DFT results

DFT (PBEsol) run on Li3GaAl2O6 (space group C2/m), Cd substituting for Al, 1 in 6 finished: net spin moment of the cell = 1 μB, largest spin moment on one atom = 0.119 μB
PBEsol+D3(BJ) run on Au, (110)-oriented surface, thickness t = 4.3 Å finished: density of states within about 0.2 eV of the Fermi level = 0.386 states/eV per atom
HSE06@PBE run on SnO2 (space group P3221), (0001) surface, 8.3 Å film finished: calculated smallest direct gap = 3.437 eV; vs experiment: bulk SnO2 (P42/mnm): band gap 3.6 eV (bulk)
DFT (PBE) run on chalcopyrite AlCuS2, (110)-oriented surface, thickness t = 9.4 Å finished: electron affinity = 4.05 eV
HSEsol run on HgTe (space group #216), (110)-oriented surface, thickness t = 9.2 Å finished: ionization energy = 5.36 eV; vs experiment: HgTe (F-43m): ionisation energy 5.5 eV (photoelectric threshold)
HSEsol run on ordered Ga0.5Al0.5As (space group #156), neutral arsenic monovacancy (site 2 of 6), 48-atom supercell (remark: doubtful) finished: net spin moment of the cell = 0.500 μB, largest spin moment on one atom = 0.039 μB
HSE03 run on CSi (space group #187) finished: calculated smallest direct gap = 3.493 eV; vs experiment: CSi (3C, F-43m): smallest direct gap 6.0 eV (298 K)
DFT (PBEsol) run on LaPd5 (space group #191), neutral lanthanum-on-palladium antisite (6-fold site), supercell of 36 atoms, under lanthanum-rich conditions finished: defect formation energy = -1.30 eV
DFT (PBEsol) run on C2WZr (space group #187), (11-20)-oriented surface, thickness t = 9.1 Å finished: surface energy = 2.73 J/m2
PBE+U run on ordered Hf0.5Ti0.5O2 (space group #18), fluorine substituting for oxygen (next to 2 Hf and 1 Ti), 12.5% F substitution finished: net spin moment of the cell = 1 μB, largest spin moment on one atom = 0.518 μB
AM05 run on ordered Ba0.5Sr0.5TiO3 (space group #225) finished: volume = 12.3 Å³/atom
PBE+D3(BJ) run on TiVWMoS8 (space group Pmm2) finished: energy of mixing from V2WMoS8 and Ti2WMoS8 in the Pmm2 structure = 2.775 meV/atom
DFT (PBEsol) run on ordered Cd0.25Mg0.25Zn0.5S (space group #156), neutral magnesium monovacancy, 32-atom supercell (remark: doubtful: the moment doesn't fit the electron count, so bands are partly filled on this k-mesh) finished: calculated widest gap near the Fermi level = 1.655 eV, calculated gap between filled and empty levels = 0.000 eV
MACE-MPA-0+D3(BJ) (machine-learned potential) run on CdS3Se3Zn5 (space group #156) finished: energy of formation = -0.72 eV/atom
DFT (PBEsol) run on Hf2InO7Y (space group #5) finished: volume = 15.4 Å³/atom
DFT (LDA) run on ordered GeS0.25Te0.75 (space group #6), neutral germanium-on-tellurium antisite (site 3 of 3), vs. pure elements, 32 atoms/cell (remark: doubtful: it includes the strain energy of another functional's geometry) finished: defect formation energy = 1.59 eV
DFT (LDA) run on As2Sc2Se2Zr (space group #47) finished: lattice constant a = 5.293 Å, lattice constant b = 5.307 Å, lattice constant c = 5.321 Å
DFT (PBE) run on CGeSiSn (space group #160), (11-20)-oriented surface, thickness t = 5.6 Å (remark: doubtful: it includes the strain energy of another functional's geometry) finished: surface energy = 1.11 J/m2
DFT (PBEsol) run on ordered Mg0.25Cd0.5Hg0.25Se (space group #8) finished: shortest distance between two atoms = 2.568 Å
WC run on BiCu2Sb (space group #187), at a (0001) biaxial strain of -2% finished: density of states within about 0.4 eV of the Fermi level = 0.416 states/eV per atom
DFT (PBEsol) run on body-centered cubic V, (110)-oriented surface, thickness t = 4.2 Å finished: density of states within about 0.2 eV of the Fermi level = 1.729 states/eV per atom
DFT (r2SCAN) run on CGe2Sn3 (space group #156), (11-20)-oriented surface, thickness t = 4.1 Å finished: electron affinity = 4.11 eV
DFT (r2SCAN) run on BaBiClSr (space group #123) (remark: doubtful: so small a gap may close between the k-points) finished: calculated band gap = 0.02 eV
r2SCAN+D3(BJ) run on pyrite-type CuS2, (001)-oriented surface, thickness t = 8.6 Å (remark: doubtful: it includes the strain energy of another functional's geometry) finished: surface energy = 0.48 J/m2